First-principles data

compound  symmetry  functional  result
YScFe4  F-43m  r2SCAN  mean atoms-in-molecules (AIM) basin volume for Y 14.8 Å^3; mean atoms-in-molecules (AIM) basin volume for Sc 11.6 Å^3; mean atoms-in-molecules (AIM) basin volume for Fe 16.8 Å^3
Y6Bi3As2Te  C2/m  r²SCAN+rVV10  mean atoms-in-molecules (AIM) basin volume for Y 16.7 Å^3; mean atoms-in-molecules (AIM) basin volume for Bi 42.7 Å^3; mean atoms-in-molecules (AIM) basin volume for As 36.1 Å^3; mean atoms-in-molecules (AIM) basin volume for Te 40.1 Å^3
ordered Zr0.5Ti2.5Co2  P4/mmm  r2SCAN  mean atoms-in-molecules (AIM) basin volume for Zr 21.2 Å^3; mean atoms-in-molecules (AIM) basin volume for Ti 11.2 Å^3; mean atoms-in-molecules (AIM) basin volume for Co 17.3 Å^3
Hf2Ta4C3P3  C2/c  r2SCAN  mean atoms-in-molecules (AIM) basin volume for Hf 11.6 Å^3; mean atoms-in-molecules (AIM) basin volume for Ta 12.3 Å^3; mean atoms-in-molecules (AIM) basin volume for C 12.4 Å^3; mean atoms-in-molecules (AIM) basin volume for P 19.1 Å^3
BaNi3Ga2  C2/m  r2SCAN  mean atoms-in-molecules (AIM) basin volume for Ba 28.6 Å^3; mean atoms-in-molecules (AIM) basin volume for Ni 15.0 Å^3; mean atoms-in-molecules (AIM) basin volume for Ga 18.6 Å^3
vanadium-gallium  Cmcm  r2SCAN  mean atoms-in-molecules (AIM) basin volume for V 12.4 Å^3; mean atoms-in-molecules (AIM) basin volume for Ga 17.2 Å^3
C6H8BrN3O2  P21/c  r²SCAN+rVV10  mean atoms-in-molecules (AIM) basin volume for C 8.3 Å^3; mean atoms-in-molecules (AIM) basin volume for H 5.7 Å^3; mean atoms-in-molecules (AIM) basin volume for O 16.0 Å^3; mean atoms-in-molecules (AIM) basin volume for N 11.5 Å^3; mean atoms-in-molecules (AIM) basin volume for Br 34.0 Å^3
MnV5O12  C2  r²SCAN+U  mean atoms-in-molecules (AIM) basin volume for Mn 9.7 Å^3; mean atoms-in-molecules (AIM) basin volume for V 7.8 Å^3; mean atoms-in-molecules (AIM) basin volume for O 16.1 Å^3
Ca5Sb2P  Pnma  r²SCAN+rVV10  mean atoms-in-molecules (AIM) basin volume for Ca 15.8 Å^3; mean atoms-in-molecules (AIM) basin volume for Sb 51.3 Å^3; mean atoms-in-molecules (AIM) basin volume for P 41.3 Å^3
SrSnF4  P4/nmm  r²SCAN+rVV10  mean atoms-in-molecules (AIM) basin volume for Sr 16.4 Å^3; mean atoms-in-molecules (AIM) basin volume for Sn 22.5 Å^3; mean atoms-in-molecules (AIM) basin volume for F 13.3 Å^3
MnS2  C2/m  r²SCAN+rVV10  mean atoms-in-molecules (AIM) basin volume for Mn 8.8 Å^3; mean atoms-in-molecules (AIM) basin volume for S 23.3 Å^3
Ba6P2NBr3  C2/m  r²SCAN+rVV10  mean atoms-in-molecules (AIM) basin volume for Ba 29.2 Å^3; mean atoms-in-molecules (AIM) basin volume for P 41.5 Å^3; mean atoms-in-molecules (AIM) basin volume for N 23.6 Å^3; mean atoms-in-molecules (AIM) basin volume for Br 42.5 Å^3
PrHo3S6  P21/m  r2SCAN  mean atoms-in-molecules (AIM) basin volume for Pr 19.4 Å^3; mean atoms-in-molecules (AIM) basin volume for Ho 15.3 Å^3; mean atoms-in-molecules (AIM) basin volume for S 28.4 Å^3
ordered LiGa0.25Al0.75O2  R-3m  r2SCAN  mean atoms-in-molecules (AIM) basin volume for Li 2.9 Å^3; mean atoms-in-molecules (AIM) basin volume for Ga 6.6 Å^3; mean atoms-in-molecules (AIM) basin volume for Al 3.1 Å^3; mean atoms-in-molecules (AIM) basin volume for O 13.0 Å^3
Ag2ZnBr2Cl2  Pmn21  r²SCAN+rVV10  mean atoms-in-molecules (AIM) basin volume for Ag 22.5 Å^3; mean atoms-in-molecules (AIM) basin volume for Zn 12.9 Å^3; mean atoms-in-molecules (AIM) basin volume for Br 33.3 Å^3; mean atoms-in-molecules (AIM) basin volume for Cl 28.6 Å^3
CuSnAs2  Pmn21  r2SCAN  mean atoms-in-molecules (AIM) basin volume for Cu 15.7 Å^3; mean atoms-in-molecules (AIM) basin volume for Sn 25.0 Å^3; mean atoms-in-molecules (AIM) basin volume for As 27.1 Å^3
Mg2Nb2Ir3  R-3m  r2SCAN  mean atoms-in-molecules (AIM) basin volume for Mg 6.4 Å^3; mean atoms-in-molecules (AIM) basin volume for Nb 13.8 Å^3; mean atoms-in-molecules (AIM) basin volume for Ir 27.6 Å^3
beta-KBiP2Se6  -  r²SCAN+rVV10  mean atoms-in-molecules (AIM) basin volume for K 21.2 Å^3; mean atoms-in-molecules (AIM) basin volume for Bi 23.8 Å^3; mean atoms-in-molecules (AIM) basin volume for P 15.0 Å^3; mean atoms-in-molecules (AIM) basin volume for Se 32.5 Å^3
Nb3Fe8Sn  P3m1  r2SCAN  mean atoms-in-molecules (AIM) basin volume for Nb 15.0 Å^3; mean atoms-in-molecules (AIM) basin volume for Fe 12.8 Å^3; mean atoms-in-molecules (AIM) basin volume for Sn 18.8 Å^3
Mg2Pd4AuSb  R-3m  r2SCAN  mean atoms-in-molecules (AIM) basin volume for Mg 5.6 Å^3; mean atoms-in-molecules (AIM) basin volume for Pd 20.0 Å^3; mean atoms-in-molecules (AIM) basin volume for Au 21.1 Å^3; mean atoms-in-molecules (AIM) basin volume for Sb 19.4 Å^3
FeCo7Ir2  P-1  r2SCAN  mean atoms-in-molecules (AIM) basin volume for Fe 10.5 Å^3; mean atoms-in-molecules (AIM) basin volume for Co 10.7 Å^3; mean atoms-in-molecules (AIM) basin volume for Ir 16.8 Å^3
α-stannous selenide  Pnma  r²SCAN+rVV10  mean atoms-in-molecules (AIM) basin volume for Sn 24.2 Å^3; mean atoms-in-molecules (AIM) basin volume for Se 30.1 Å^3
HfPSe  Immm  r2SCAN  mean atoms-in-molecules (AIM) basin volume for Hf 12.7 Å^3; mean atoms-in-molecules (AIM) basin volume for P 20.8 Å^3; mean atoms-in-molecules (AIM) basin volume for Se 23.1 Å^3
Cs4ZrTe4  P42/nmc  r²SCAN+rVV10  mean atoms-in-molecules (AIM) basin volume for Cs 43.6 Å^3; mean atoms-in-molecules (AIM) basin volume for Zr 17.2 Å^3; mean atoms-in-molecules (AIM) basin volume for Te 62.6 Å^3